With r2SCAN meta-GGA, we obtain for Sr10Cu5WMo4O30 (C2/m) a calculated band gap in the presence of spin-orbit coupling of 1.04 eV.
With r2SCAN meta-GGA, we obtain for Ba2Sr3Al5Sn (P-6m2) a calculated band gap in the presence of spin-orbit coupling of 0.00 eV.
Calculations on AgAuZn (P6_3/mmc) with r2SCAN meta-GGA yield a calculated band gap in the presence of spin-orbit coupling of 0.00 eV.
With r2SCAN meta-GGA, we obtain for Sc3SnO (P4/mbm) a calculated band gap in the presence of spin-orbit coupling of 0.00 eV.
With r2SCAN meta-GGA, we obtain for Hf2Co21B6 (Fm-3m) a calculated band gap in the presence of spin-orbit coupling of 0.00 eV.
Calculations on ZrPd6Au2 (P42/mnm) with r2SCAN meta-GGA yield a calculated band gap in the presence of spin-orbit coupling of 0.00 eV.
Calculations on Pd2AuZn5 (I4/mmm) with r2SCAN meta-GGA yield a calculated band gap in the presence of spin-orbit coupling of 0.00 eV.
Calculations on NiPtSi2 (P4mm) with r2SCAN meta-GGA yield a calculated band gap in the presence of spin-orbit coupling of 0.00 eV.
With r2SCAN meta-GGA, we obtain for TiIr5 (Cmmm) a calculated band gap in the presence of spin-orbit coupling of 0.00 eV.
Calculations on RbNaPdSb2 (Cmcm) with HSE06 hybrid DFT yield a calculated band gap in the presence of spin-orbit coupling of 0.00 eV.
With r2SCAN meta-GGA, we obtain for Y2NiPt4Si3 (P-4m2) a calculated band gap in the presence of spin-orbit coupling of 0.00 eV.
Calculations on Zr4AuSnC2 (P-6m2) with r2SCAN meta-GGA yield a calculated band gap in the presence of spin-orbit coupling of 0.00 eV.